Computed values

* TiNbZn (Imm2): LDA calculated E<sub>gap</sub> 0.00 eV
* GePbS<sub>4</sub> (I-4): PBEsol (remark: doubtful) static dielectric constant 13.8
* YAl<sub>3</sub>O<sub>6</sub> (R3): PBEsol lowest optical phonon frequency at Γ (imaginary shown as negative) 161.8 cm⁻¹, average electronic part of the relative permittivity 3.765, long-wavelength refractive index n<sub>∞</sub> averaged over polarisation directions 1.940, birefringence Δn (n<sub>e</sub> − n<sub>o</sub>) -0.041
* Nb4GaC2P (P-6m2): r2SCAN enthalpy of formation -0.78 eV per atom
* CoAu<sub>2</sub>In<sub>2</sub> (P3m1): PBEsol+DMFT maximum PM-phase persistent d-shell moment 0.684 μB, largest unscreened (instantaneous) d-shell local moment 1.508 μB, effective mass enhancement 1.790
* ZrCdAg<sub>2</sub> (I-4m2): PET-OMAD-S (machine-learned potential) (remark: without LO-TO splitting) ω<sub>max</sub>(Γ) 183 cm⁻¹
* Ba2TiPtO6 (Fm-3m), on the lattice of Ba2ZrPtO6: M05 calculated E<sub>gap</sub> 3.42 eV
* Sc<sub>3</sub>As<sub>2</sub> (R-3m): PET-OMAD-S (machine-learned potential) (remark: without LO-TO splitting) ω<sub>max</sub>(Γ) 344 cm⁻¹